Calculated properties

crystal	space group	case	theory	net spin on the atom (in its Voronoi cell) [electrons]
monoclinic HfO2	P21/c	(Ta_Hf + Y_Hf) complex, charge +1, spin 1/2, about C1 symmetry, nucleus: Hf with 7 O at 2.06 to 2.18 Å, 2.15 Å from the atom with the most spin	DD-PBE0 on HSE06 geometries	-0.015